DFT results

SrCaO2 (11-20) surface (#187), film 8.5 angstroms in thickness
functional: DFT-PBEsol
mean distance to the nearest neighbour: 2.310 Å
distance between the film's outermost nuclei: 6.991 Å
shortest distance between two atoms: 2.190 Å

RuNi3 (100) surface (#59), film 4.1 angstroms in thickness
functional: optB88-vdW
density of states within about 0.2 eV of the Fermi level: 1.790 states/eV per atom

Sc2Ge2S5 (#164), sheet, layer count 2
functional: rev-vdW-DF2
cleavage energy: 0.29 J/m²

berndtite (SnS2) (#164), sheet, layer count 4
functional: PBE+D3(BJ)
ionization energy: 6.62 eV
measured: SnS2 (P-3m1): ionisation energy 6.44 eV (single crystal, 300 K, slight surface contamination, possible band bending, XPS)

InGaAlAs3 (010) surface (#8), film 8.2 angstroms in thickness
functional: HSE06@PBE
computed smallest direct gap: 1.912 eV

PtPdGeSi (100) surface (#31), film 3.6 angstroms in thickness
functional: DFT-PBE
surface energy: 0.90 J/m²

LuIn3 (111) surface (#221), film 5.2 angstroms in thickness
functional: SCAN
work function: 3.80 eV

MgCdIn4S8 (#216)
functional: DFT-r2SCAN
hole mass (harmonic mean over directions): 1.131 m_e

HfSnO4 (010) surface (#65), film 10.4 angstroms in thickness
functional: PET-OMat-S (machine-learned potential)
surface energy: 1.24 J/m²

Ni2PAs (#156), neutral interstitial Ni (Ni_i), 36-atom simulation cell
functional: DFT (LDA)
density of states within about 0.4 eV of the Fermi level: 0.510 states/eV per atom

WMo3 (010) surface (#65), film 8.9 angstroms in thickness
functional: DFT-PBE
computed band gap: 0.00 eV

Sc7Cl10 (#12)
functional: DFT-r2SCAN
density of states within about 0.4 eV of the Fermi level: 0.475 states/eV per atom